Computed values

formula, case, method, remark, percent change in the distance between cation planes 1 and 2 with respect to the bulk (counting inward from each surface and averaging the two) [%], percent change in the distance between cation planes 2 and 3 with respect to the bulk (counting inward from each surface and averaging the two) [%], percent change in the distance between cation planes 3 and 4 with respect to the bulk (counting inward from each surface and averaging the two) [%], percent change in the distance between cation planes 4 and 5 with respect to the bulk (counting inward from each surface and averaging the two) [%]
a free-standing (100) film of 8 cation layers cut from tetragonal (P42/nmc) HfO2, "indexed on a 3.6 × 3.6 × 5.2 Å cell, with 2 H2O taken up on each face per 37 Å² cell", r²SCAN+rVV10, not checked against measurements, -16.9, 11.9, -6.3, 5.7